Formula  Symmetry  Case  Method  ΔH_f [eV/atom]
Ag4Pt15Ge5  P-1, no. 2  -  r2SCAN  -0.25
PdMgLiSb  F-43m, no. 216  -  r2SCAN+rVV10  -0.47
BiHg4Pd3Cs2  R-3m, no. 166  spin polarization neglected  r2SCAN  -0.28
Sn2InPtLa  P4/nmm, no. 129  -  r2SCAN  -0.72
ordered CsI0.5Br0.5  Pmma, no. 51  -  r2SCAN+rVV10  -1.92
Rb2Li2SiO4  P-1  -  r2SCAN  -2.33
ZnIr3  I4/mmm, no. 139  -  r2SCAN  -0.08
NbBa2KO5  I4/mcm, no. 140  -  r2SCAN  -2.79
SnCdLi2Se4  Pmn2_1, no. 31  -  r2SCAN+rVV10  -0.91
LiMgHf2Ge2  P-4m2  -  PBE  -0.48
Th4CuAl7  R-3m  -  r2SCAN  -0.41
spinel Al2MgS4  -  -  PBEsol  -1.23